Computed values

Formula; System; Method; Remark; Ti 2p3/2 binding energy shift relative to the substrate peak [eV]; Ti 2p3/2 core-level shift excluding final-state screening, relative to the same line of the substrate [eV]; Final-state component of the Ti 2p3/2 CLS (referenced to the substrate line) [eV]
bare TiN (100) substrate; "surface Ti atom (bonded to 5 N, and to N of the adsorbate; 0.2 Å above the adsorbate-free surface's top heavy atom) beside the adsorbed product of the step SiH3(NiPr2) → SiH3* + NiPr2*, θ = 0.86 nm⁻²"; r2SCAN ΔSCF on r2SCAN+rVV10 geometries; "its lab check passed, but had no case like this; the product may have lower forms"; 0.60; 0.56; 0.04